Computed values

formula & symmetry & method & photon energy at which the direct absorption coefficient reaches 1 μm⁻¹ [eV] & calculated absorption edge offset above Eg [eV] & photon energy at which the direct absorption coefficient reaches 10 μm⁻¹ [eV] & direct-transition absorption coefficient α(589 nm) [per μm] & ideal PCE at 0.5 μm absorber thickness (direct transitions only) [%] \\
\hline
HgNi2F6 & P-31m, no. 162 & r2SCAN+U shifted to the HSE06 gap & 4.47 & 0.79 & 5.12 & 0.00 & 0.0 \\
K2AlF5·H2O & Cmcm & r2SCAN shifted to the HSE06 gap & 8.78 & 0.42 & 9.96 & 0.00 & 0.0 \\
Li4GaSbO6 & C2 & r2SCAN shifted to the HSE06 gap & 5.85 & 0.24 & 6.27 & 0.00 & 0.0 \\
Mg30ZnVO32 & P4/mmm, no. 123 & r2SCAN+U shifted to the HSE06 gap & 6.21 & 3.05 & 6.69 & 0.00 & 0.0 \\
KMgUCl6 & P-31c, no. 163 & r2SCAN+U shifted to the HSE06 gap & 3.27 & 0.00 & 3.60 & 0.00 & 2.4 \\
Rb2MnV2O7 & P4_2/mnm, no. 136 & r2SCAN+U shifted to the HSE06 gap & 3.77 & 0.00 & 3.78 & 0.00 & 0.3 \\
Cs4MoF7 & C2/m & r2SCAN+U shifted to the HSE06 gap & 5.03 & 1.11 & 5.08 & 0.00 & 0.0 \\
C13H12Cl2FeN3O3 & P-1, no. 2 & r2SCAN+rVV10 shifted to the HSE06 gap & 3.89 & 0.58 & 4.34 & 0.00 & 0.5 \\
Ba2FeScO5 & Cmc2_1, no. 36 & r2SCAN+U shifted to the HSE06 gap & 4.33 & 0.07 & 4.66 & 0.00 & 0.0 \\
C12H16Cl2N4Ni & P2_1/c, no. 14 & r2SCAN+rVV10 shifted to the HSE06 gap & 4.64 & 0.31 & 4.97 & 0.00 & 0.0 \\
Zn2SnS4 & I-42m, no. 121 & r2SCAN shifted to the HSE06 gap & 2.87 & 0.05 & 3.47 & 0.00 & 6.1 \\
Ni2(TeO3)Cl2 & P2_1/m, no. 11 & r2SCAN+U+rVV10 shifted to the HSE06 gap & 3.95 & 0.24 & 4.70 & 0.00 & 0.1 \\